DFT results

* Sn2Te5 (C2/m, No. 12), (100) facet, slab thickness = 11.7 Å: LDA ionization energy 4.8 eV